Mg<sub>2</sub>ZnSSe<sub>2</sub> (Cmc2<sub>1</sub>), (100) surface plane, 18.5 Å thick by DFT (LDA) => calculated smallest direct gap 2.343 eV
Ta<sub>2</sub>Nb<sub>4</sub>CN<sub>5</sub> (P-6m2), P atom occupying a N lattice site (site 1 of 3), sublattice concentration 1/20 by HSEsol => density of states within about 0.4 eV of the Fermi level 0.221 states/eV per atom
ZnSnBi<sub>2</sub> (I-42d), (110) surface plane, 4.6 Å thick by HSE12s (remark: doubtful: it includes the strain energy of another functional's geometry) => surface energy 0.34 J/m²
Ti7CuAl6 (P2/m), neutral Al vacancy (site 3 of 3), 28-atom cell by DFT (r2SCAN) => density of states within about 0.4 eV of the Fermi level 0.902 states/eV per atom
Ba<sub>3</sub>Cu<sub>3</sub>Si<sub>2</sub> (R-3m) by DFT (r2SCAN) => density of states within about 0.4 eV of the Fermi level 0.376 states/eV per atom
Ti<sub>3</sub>MoC<sub>3</sub>N (R3m), (11-20) surface plane, 6.0 Å thick by DFT (r2SCAN) => density of states within about 0.2 eV of the Fermi level 0.503 states/eV per atom
Zr2CrN3 (Immm), (010) surface, 6.7 Å film by hybrid DFT (HSE06) (remark: doubtful: it includes the strain energy of another functional's geometry) => surface energy 1.23 J/m²
HgGa<sub>2</sub>Se<sub>3</sub>Te (P1), Ag atom occupying a Hg lattice site, sublattice concentration 1/5 by DFT (r2SCAN) => lattice constant a 5.883 Å, lattice constant b 5.980 Å, lattice constant c 6.810 Å, mean distance from the doped site to its 4 nearest neighbours 2.661 Å, change in volume per atom -0.542 %
BaPtBi<sub>3</sub> (P1), La atom occupying a Ba lattice site, sublattice concentration 1/6 by DFT (r2SCAN) => lattice constant a 6.659 Å, lattice constant b 6.617 Å, lattice constant c 7.093 Å, mean distance from the doped site to its 16 nearest neighbours 3.784 Å, change in volume per atom -0.532 %
BeZn<sub>3</sub>SeTe<sub>3</sub> (Cm), (010) surface plane, 4.1 Å thick by DFT (r2SCAN) => electron affinity 2.68 eV
Ga2AlBN4 (P-42m), neutral Ga vacancy, 32-atom cell by HSE12s => calculated widest gap near the Fermi level 1.815 eV, net spin moment of the cell 3 μB, largest spin moment on one atom 0.485 μB
PtPdTe<sub>4</sub> (C2/m), (110) surface plane, 11.9 Å thick by DFT (r2SCAN) => surface energy 0.67 J/m²